DFT results

ordered Hg0.5Cd0.5S [I-42d] was studied in an optimally tuned hybrid (PBE-based, with a spin-orbit correction), where its computed excess of the least direct gap over the band gap, by the optimally tuned hybrid equals 0.00 eV.